DFT results

With rev-vdW-DF2, we obtain for the reaction of adsorbed Ir(CH2CHCH2)3 with adsorbed O to give adsorbed Ir(CH2CHCH2)2(CH2CCH2) and adsorbed OH on Ir(111) pre-covered with 5.0 O atoms per nm² (in-plane cell area 1.61 nm²) (remark: this method missed its lab check on clean surfaces' barriers; the clean surface's cell may differ in width) an energy of the transition state less that on the clean surface, both relative to the gas of 0.10 eV.
With rev-vdW-DF2, we obtain for the reaction CH3CH2OH* → CH3CH2O* + H* on Ru(0001) precovered with 1.9 (MeCp) per nm² (1.59 nm² cell) (remark: this method missed its lab check on clean surfaces' barriers; the clean surface's cell may differ in width) an energy of the transition state less that on the clean surface, both relative to the gas of -0.10 eV.
With rev-vdW-DF2, we obtain for the reaction MoO2(acac)2* → MoO2(CH3C(O)CHC(CH2)O)(acac)* + H* on Mo(321) precovered with 16.2 B per nm² (1.67 nm² cell, acac: acetylacetonate) (remark: this method missed its lab check on clean surfaces' barriers; the clean surface was searched harder than the layer; it binds differently on the clean surface) an energy of the transition state less that on the clean surface, both relative to the gas of 3.22 eV.
With rev-vdW-DF2, we obtain for the reaction AlH(CH3)2* → AlH(CH3)* + CH3* on Al-terminated RuAl(100) precovered with 2.5 acac per nm² (1.61 nm² cell, acac: acetylacetonate) (remark: this method missed its lab check on clean surfaces' barriers; the layer rearranges into a higher form than its reference, and a lower one may exist; the clean surface's cell may differ in width) an energy of the transition state less that on the clean surface, both relative to the gas of 0.94 eV.